| compound | case | functional | nearest-neighbor W-O distance (charge state 0) [Å] |
|---|---|---|---|
| baddeleyite (ZrO2) | point defect W_{i} | DFT (r2SCAN) | 2.10 |